{"compound": "NbTaAgLiO6", "space_group": "R3, No. 146", "system": "ε_[1-100] = +2%, uniaxial", "method": "PET-MAD-S 1.6 (machine-learned potential)", "volume [Å³ per atom]": 12}
{"compound": "WTaHfC", "space_group": "P-6m2, No. 187", "method": "PBEsol", "volume [Å³ per atom]": 15}